First-principles data

r²SCAN predicts that V4Ru3Ir (Pmmm) has a CIE L* of 80, a CIE a* of 3, a b* coordinate in CIELAB colour space of -2 and a C* of 3.